Simulation summary

We ran DFT (PBEsol) on a random distribution of interstitial nitrogen in Nb in No. 229 (N_defects/N_sites = 6.0/100) and found that its typical N–N nearest-neighbor distance is 4.05 Å, its typical distance d(N–Nb) to the closest Nb atom is 2.02 Å and its typical Nb–Nb nearest-neighbor distance is 2.77 Å. We ran DFT (PBEsol) on Ru₅₄W₃₆N₁₀ in the amorphous state (formed by rapid cooling of the melt) (remark: not fully relaxed; a learned potential made the glass) and found that its typical nearest-neighbour N–N separation is 2.82 Å, its characteristic distance from N to its nearest W neighbour is 2.03 Å, its characteristic distance from N to its nearest Ru neighbour is 2.06 Å, its typical nearest-neighbour W–W separation is 2.75 Å, its characteristic distance from W to its nearest Ru neighbour is 2.55 Å and its typical nearest-neighbour Ru–Ru separation is 2.56 Å.